Computed values

crystal; symmetry; theory; result
Sr₃RhSi; P4/nmm, tetragonal; DFT (PBEsol); magnetization M 0.00 Bohr magnetons per atom
stannite-type Cu₂ZnSiTe₄; -; r2SCAN with spin-orbit coupling; "single-axis share of the spin texture at the conduction band minimum in r²SCAN 66 %; r²SCAN spin-splitting energy ΔE at the CBM 21 meV; r2SCAN spin splitting at the valence band maximum 0.000 meV; r2SCAN valence-band split-off energy 0.529 eV; linear-in-k spin-splitting parameter of the conduction band edge from r²SCAN 0.56 eV Å"
Na₆(CN₂)₂ClF; P3̄m1, trigonal; HSE06, of the electrons alone, at long wavelengths; "Δn 0.231; n 1.566"
Rb₂AgScF₆; Fm3̄m, cubic; r2SCAN+rVV10; "mass per unit volume 4.33 g/cm3; E_hull (compound itself excluded from the hull) 4 meV atom⁻¹; cohesive energy of the solid 4.66 eV atom⁻¹"